With r2SCAN, we obtain for an In atom (neighbours O at 2.02, 2.03, 2.18, 2.22 and 2.28 Å; nearest metal In at 3.23 Å; 2.66 Å from the defect) at interstitial H (charge +1; as a hydroxyl; nearest metals Zn at 2.4 Å, In at 2.7 Å, In at 2.7 Å, Zn at 2.9 Å and Zn at 3.0 Å) in amorphous oxide with a metal composition of In:Ga:Zn = 2:1:3 (remark: such values missed their lab check, which had only other elements; a learned potential made the glass; the sign means little, as η is near 1) a quadrupole coupling C_Q of ¹¹⁵In of -236 MHz and a field-gradient asymmetry η of 0.93.

Calculations on an In atom (bonded to 6 O at 2.09 to 2.31 Å) (the higher in coupling of 2 such) in amorphous In-Ga-Zn oxide (In:Ga:Zn = 10:1:1) (defect-free, quenched sample 5) with r²SCAN with semicore states (remark: such values missed their lab check, which had only other elements; a learned potential made the glass) yield a quadrupole coupling C_Q of ¹¹⁵In of 239 MHz.

Calculations on an In atom (bonded to 5 O; 2.98 Å from the defect) at interstitial H (charge -1; as H on metal; nearest metals In at 1.8 Å, Ga at 2.5 Å, Zn at 2.7 Å, In at 3.0 Å and Ga at 3.1 Å) in amorphous oxide with a metal composition of In:Ga:Zn = 3:2:1 with r2SCAN (remark: such values missed their lab check, which had only other elements; a learned potential made the glass; usually not the lowest form at this charge) yield a quadrupole coupling C_Q of ¹¹⁵In of 124 MHz and a field-gradient asymmetry η of 0.83.

Calculations on an In atom (bonded to 5 O and 1 H; to 6 O without the defect; 1.91 Å from the defect) at an O vacancy holding one H (charge -1; as H on metal; the missing O was bonded to 2 In and 2 Zn; nearest metals Zn at 1.9 Å, In at 2.1 Å, Zn at 2.7 Å, In at 3.0 Å and Ga at 3.2 Å) in amorphous oxide with a metal composition of In:Ga:Zn = 1:1:2 with LAK on r²SCAN geometries (remark: such values missed their lab check, which had only other elements; a learned potential made the glass; metals trap two of the electrons, and in HSE06 such forms are almost never as stable as charge +1) yield a quadrupole coupling C_Q of ¹¹⁵In of -172 MHz.

Calculations on an In atom (bonded to 4 O and 1 H; to 5 O without the defect; 1.87 Å from the defect) at interstitial H (charge -1; as H on metal; nearest metals Zn at 1.6 Å, In at 1.9 Å, Zn at 2.7 Å, Zn at 3.0 Å and Zn at 3.1 Å) in a-InZnO (In:Zn = 1:3) with LAK on r²SCAN geometries (remark: such values missed their lab check, which had only other elements; a learned potential made the glass; usually not the lowest form at this charge) yield a quadrupole coupling C_Q of ¹¹⁵In of -51 MHz.

Calculations on an In atom (bonded to 5 O at 2.08 to 2.34 Å) in a-InZnO (In:Zn = 5:1) (defect-free, quenched sample 6) with LAK on r²SCAN geometries (remark: such values missed their lab check, which had only other elements; a learned potential made the glass) yield a quadrupole coupling C_Q of ¹¹⁵In of 144 MHz.

With r²SCAN with semicore states, we obtain for an In atom (bonded to 5 O at 2.04 to 2.36 Å) in amorphous In-Ga-Zn oxide (In:Ga:Zn = 5:1:3) (defect-free, quenched sample 6) (remark: such values missed their lab check, which had only other elements; a learned potential made the glass) a quadrupole coupling C_Q of ¹¹⁵In of -190 MHz.

Calculations on an In atom (bonded to 5 O; 3.76 Å from the defect) at an O vacancy holding one H (charge -1; as H on metal; the missing O was bonded to 4 In; nearest metals In at 1.8 Å, In at 2.1 Å, In at 2.5 Å, In at 2.5 Å and Ga at 3.4 Å) in amorphous In-Ga-Zn oxide (In:Ga:Zn = 4:1:1) with LAK on r²SCAN geometries (remark: such values missed their lab check, which had only other elements; a learned potential made the glass; it may ionize in a larger cell; metals trap two of the electrons, and in HSE06 such forms are almost never as stable as charge +1) yield a quadrupole coupling C_Q of ¹¹⁵In of 237 MHz.

With r2SCAN, we obtain for an In atom (bonded to 5 O; 3.80 Å from the defect) at an O vacancy with one H 3.4 Å away (charge -1; as H on metal; the missing O was bonded to 3 In and 1 Zn; the metals nearest to the vacant site are Zn at 1.6 Å, In at 1.9 Å, In at 1.9 Å, In at 2.8 Å and In at 3.4 Å) in a-InZnO (In:Zn = 1:1) (remark: such values missed their lab check, which had only other elements; a learned potential made the glass; it may ionize in a larger cell; metals trap two of the electrons, and in HSE06 such forms are almost never as stable as charge +1) a quadrupole coupling C_Q of ¹¹⁵In of -193 MHz and a field-gradient asymmetry η of 0.47.

Calculations on an In atom (bonded to 5 O; 3.89 Å from the defect) at an O vacancy (charge 0; the missing O was bonded to 2 Ga and 1 Zn; nearest metals Ga at 1.6 Å, Ga at 1.7 Å, Zn at 2.7 Å, Ga at 3.4 Å and Zn at 3.5 Å) in amorphous oxide with a metal composition of In:Ga:Zn = 2:3:1 with r2SCAN (remark: such values missed their lab check, which had only other elements; a learned potential made the glass; the sign means little, as η is near 1) yield a quadrupole coupling C_Q of ¹¹⁵In of 113 MHz and a field-gradient asymmetry η of 0.96.

With r²SCAN with semicore states, we obtain for an In atom (bonded to 6 O at 2.09 to 2.36 Å) in amorphous In-Zn oxide (In:Zn = 2:1) (defect-free, quenched sample 8) (remark: such values missed their lab check, which had only other elements; a learned potential made the glass) a quadrupole coupling C_Q of ¹¹⁵In of -134 MHz.

Calculations on an In atom (bonded to 6 O; 3.52 Å from the defect) at an O vacancy holding one H (charge +1; as H on metal; the missing O was bonded to 4 In; nearest metals In at 2.2 Å, In at 2.4 Å, In at 2.6 Å, In at 2.7 Å and Ga at 2.9 Å) in a-InGaO (In:Ga = 3:1) with r2SCAN (remark: such values missed their lab check, which had only other elements; a learned potential made the glass) yield a quadrupole coupling C_Q of ¹¹⁵In of 171 MHz and a field-gradient asymmetry η of 0.48.

Calculations on an In atom (bonded to 6 O at 2.08 to 2.48 Å) in amorphous In-Ga-Zn oxide (In:Ga:Zn = 1:2:1) (defect-free, quenched sample 6) with r²SCAN with semicore states (remark: such values missed their lab check, which had only other elements; a learned potential made the glass) yield a quadrupole coupling C_Q of ¹¹⁵In of -262 MHz.

Calculations on an In atom (bonded to 5 O; 3.81 Å from the defect) at an O vacancy (charge +2; the missing O was bonded to 4 In; nearest metals In at 2.4 Å, In at 2.4 Å, In at 2.4 Å, In at 2.5 Å and In at 3.1 Å) in amorphous form of In₂O₃ with HSE06 on r²SCAN geometries (remark: such values missed their lab check, which had only other elements; a learned potential made the glass) yield a quadrupole coupling C_Q of ¹¹⁵In of 208 MHz.

With LAK on r²SCAN geometries, we obtain for an In atom (bonded to 4 O at 2.01 to 2.07 Å) in a-InGaO (In:Ga = 1:5) (defect-free, quenched sample 7) (remark: such values missed their lab check, which had only other elements; a learned potential made the glass; the sign means little, as η is near 1) a quadrupole coupling C_Q of ¹¹⁵In of 297 MHz.

Calculations on an In atom (bonded to 5 O; 3.14 Å from the defect) at an O vacancy with one H 3.7 Å away (charge -1; as H on metal; the missing O was bonded to 1 In, 1 Ga and 1 Zn; the metals nearest to the vacant site are In at 2.2 Å, In at 2.6 Å, Ga at 3.3 Å, Zn at 3.6 Å and Ga at 3.8 Å) in amorphous oxide with a metal composition of In:Ga:Zn = 2:1:1 with r2SCAN (remark: such values missed their lab check, which had only other elements; a learned potential made the glass; it may ionize in a larger cell; metals trap two of the electrons, and in HSE06 such forms are almost never as stable as charge +1; includes a lasting rearrangement of the glass) yield a quadrupole coupling C_Q of ¹¹⁵In of 307 MHz and a field-gradient asymmetry η of 0.84.